First-principles data

Within DFT-r2SCAN, a (101̄0) slab of Fe-In compound Fe₃In (space group P6₃/mmc) (9.3 Å film) is found to have a workfunction of 4.3 eV.

A film, in (111) orientation, of Pd₂Ni₆N (palladium nickel nitride) (about 8 Å thick (on the ordered crystal's own axes), with V for the outermost Ni) was studied in DFT-r2SCAN, where its workfunction equals 5.0 eV.

Within WC, the (010) surface of NiCu2Al2 (space group Cm) (3.5 Å film) is found to have a workfunction of 4.1 eV.

Within DFT-r2SCAN, the (11-20) surface of NiAs-type NbS (space group P63/mmc) (6.5 Å film) is found to have a workfunction of 3.9 eV.

A (010) slab of Pd₄Te (palladium telluride) (space group Fdd2) (9.9 Å film) was studied in DFT-r2SCAN, where its workfunction equals 4.5 eV.

Within DFT-HSE06, a film, in (100) orientation, of Ba-Ag-In compound BaAg₃In (about 8 Å thick, with Zn for the outermost Ag) is found to have a workfunction of 3.4 eV.

The (100) surface of Sc3Mo4 (space group I4/mmm) (7.9 Å film) was studied in AM05, where its workfunction equals 2.8 eV.

A (010) slab of Mg-La-Pt-Cu compound Mg₄La₂PtCu (space group Amm2) (8.7 Å film) was studied in DFT-HSE06, where its workfunction equals 3.2 eV.

Within DFT-r2SCAN, a (101̄0) slab of Zr-Ni-Ga compound ZrNiGa (space group P6̄2m) (11.8 Å film) is found to have a workfunction of 3.8 eV.

Within DFT-PBEsol, the (110) surface of TiMn2Al (space group Fm-3m) (6.2 Å film) (remark: doubtful) is found to have a workfunction of 4.7 eV.

The (10-10) surface of Zr2Pd4ZnAl (space group P-3m1) (3.7 Å film) was studied in DFT (LDA), where its workfunction equals 4.3 eV.

Within DFT-PBEsol, a (010) slab of Y-Zn-Sn compound Y₂ZnSn (space group P2₁/m) (8.4 Å film) is found to have a workfunction of 3.3 eV.